Simulation summary

[rev-vdW-DF2] rhombohedral C (R-3m, No. 166), under biaxial strain of +1.2% in the (0001) plane: E_strain = 9.340 meV/atom, mean in-plane stress (negative in compression) = 13.66 GPa
[GGA-PBEsol] tetragonal InSc4N5 (I4/m, No. 87), under biaxial strain of +1% in the (001) plane: E_strain = 2.778 meV/atom, mean in-plane stress (negative in compression) = 3.882 GPa
[r²SCAN] HfSiTe, 2D sheet, in-plane εxx = εyy = +1%: E_strain = 2.703 meV/atom, mean normal membrane stress (tension positive) = 2.074 N/m
[GGA-PBE] monoclinic ZrO2 (P21/c), -0.8% biaxial strain in the (100) plane: E_strain = 1.978 meV/atom, mean in-plane stress (negative in compression) = -3.041 GPa
[GGA-PBE] rhombohedral Ge5SiN8 (R-3m, No. 166), under biaxial strain of +3% in the (0001) plane (remark: doubtful): E_strain = 28.71 meV/atom
[GFN1-xTB (tight binding)] orthorhombic AlGa5As6 (C222, No. 21), biaxially strained by +2% in the (001) plane, cell otherwise fixed: E_strain = 6.995 meV/atom, mean in-plane stress (negative in compression) = 2.294 GPa
[MACE-MPA-0 (machine-learned potential)] tetragonal RuO2 (P42/mnm, No. 136), under biaxial strain of +2.4% in the (001) plane: E_strain = 8.492 meV/atom, mean in-plane stress (negative in compression) = 5.119 GPa
[GGA-PBEsol] In6TeS5, 2D sheet, uniaxially strained by +0.75% along a shortest lattice vector: E_strain = 0.158 meV/atom, uniaxial membrane stress (negative in compression) = 0.405 N/m